DFT results

| formula | symmetry | case | method | result |
|---|---|---|---|---|
| BaAu2SnSe4 | I222 | at 300 K | r2SCAN+rVV10 | median mean free path of heat carriers 11 nm; median speed of heat-carrying phonons 1.0 km/s; median lifetime of heat-carrying phonons 11 ps |
| Te9V2 | C2/c, monoclinic | - | r2SCAN+rVV10 | volume 32 A^3/atom |